First-principles data

DFT-PBEsol run on polar orthorhombic (Pca21) Hf0.5Zr0.5O2 with Sr on 3.12% of the cation sites and compensating vacancies on 1.56% of the O sites, biaxially strained (-2%) (111) film, single Zr16Hf15SrO63 SQS, coherent polarization reversal through the tetragonal structure (remark: the same calculation in r2SCAN+rVV10 missed its lab check; the tetragonal structure is distorted; real films switch at far lower fields) finished: Ec,int from the path's maximum slope, forward direction = 16.2 MV/cm, Ec (intrinsic, max. path slope, backward) = 9.0 MV/cm